HSE06 hybrid DFT run on BaGeZn (P6_3/mmc, No. 194), +1.6% biaxial strain in the (0001) plane finished: theoretical electronic band gap = 0.00 eV
AM05+U run on Cu2GeO4 (Fddd, No. 70) finished: theoretical electronic band gap = 0.91 eV
HSE06 hybrid DFT run on NiBiIn4 (P4/mmm) finished: theoretical electronic band gap = 0.00 eV
GW (G0W0 from LDA) run on GeSi2 (P-3m1, No. 164), +3% biaxial strain in the (0001) plane, other dimensions held finished: theoretical electronic band gap = 0.73 eV